First-principles data

compound  space group  case  theory  result
YFeAl4  Pmma  Ti substituting for Y, 1 in 4  r²SCAN  unit cell dimension a 7.543 angstrom; lattice constant b 3.975 angstrom; unit cell dimension c 6.594 angstrom; average bond length at the dopant site (13 nearest neighbors) 3.062 angstrom; ΔV/V (per-atom volumes) -2.839 %
Pd3Bi  Pmma  Si_Bi (site 2 of 2), substitution level 1/8  r²SCAN  unit cell dimension a 9.326 angstrom; lattice constant b 6.116 angstrom; unit cell dimension c 4.770 angstrom; average bond length at the dopant site (12 nearest neighbors) 2.760 angstrom; ΔV/V (per-atom volumes) -1.508 %
VCoNi3Si7  Amm2  As_Si (site 3 of 5), substitution level 1/14  r²SCAN  unit cell dimension a 3.817 angstrom; lattice constant b 7.663 angstrom; unit cell dimension c 10.78 angstrom; average bond length at the dopant site (4 nearest neighbors) 2.355 angstrom; ΔV/V (per-atom volumes) 1.613 %
InSbSe3  -  Hg_In in a sheet, substitution level 1/4  r²SCAN  unit cell dimension a 3.938 angstrom; lattice constant b 6.925 angstrom; vertical height h between the lowest and highest atoms 6.952 angstrom; average bond length at the dopant site (6 nearest neighbors) 2.931 angstrom; relative change in area per atom -0.238 %